Calculated properties

ordered Ga$_{0.5}$Al$_{0.5}$P (space group P$\bar{4}$m2, #115) ((100)-plane biaxial strain: -0.8%) was studied in DFT-PBEsol (remark: doubtful), where its effective mass of electrons equals 0.29 mₑ.
Within DFT (LDA), ordered Mg$_{0.4}$Cd$_{0.2}$Zn$_{0.4}$O (space group R3m, #160) is found to have an effective mass of electrons of 0.17 mₑ.
Within DFT-PBE, PbSiO$_3$ (space group R32, #155) (at the lattice parameters of PbGeO$_3$) is found to have an effective mass of electrons of 0.39 mₑ.
Na$_2$H$_2$OSe (space group Pm, #6) (at 12 GPa) was studied in DFT-PBE (remark: doubtful), where its effective mass of electrons equals 0.30 mₑ.